First-principles data

With DFT (r2SCAN), we obtain for tetragonal RaPb2BrF5 (space group P4/nmm, No. 129) an electrons per atom (filled shells, F 2p) of 5.7 and a band centre from the valence band top (filled shells, F 2p) of -3.03 eV.